Simulation summary

At the DFT-r2SCAN level, monoclinic Ag3 F7 Mn1 (Cm) (remark: doubtful: it includes the strain energy of another functional's geometry) shows an energy of formation of -1.88 eV/atom.
According to DFT-PBEsol, tetragonal Ba2 Bi1 (I4/mmm) has an energy of formation of -0.83 eV/atom.
According to PET-OMat-S (machine-learned potential), tetragonal C3 Ti2 Zr1 (I4/mmm) has an energy of formation of -0.81 eV/atom.
According to SCAN+rVV10, orthorhombic As1 Ga3 N1 Sb1 (Imm2) (remark: doubtful: it includes the strain energy of another functional's geometry) has an energy of formation of -0.01 eV/atom.
According to DFT-PBEsol, monoclinic P4 Se1 Te3 Y4 (Cm) has an energy of formation of -1.25 eV/atom.
At the DFT (LDA) level, monoclinic Cd1 Ga4 O7 (C2/c) (remark: doubtful: it includes the strain energy of another functional's geometry) shows an energy of formation of -2.04 eV/atom.
According to DFT (LDA), tetragonal Ag2 Ba1 Zn2 (I4/mmm) (remark: doubtful: it includes the strain energy of another functional's geometry) has an energy of formation of -0.16 eV/atom.
According to RPA@r2SCAN, monoclinic C4 Mg1 Sr1 (C2/m) has an energy of formation of -0.01 eV/atom.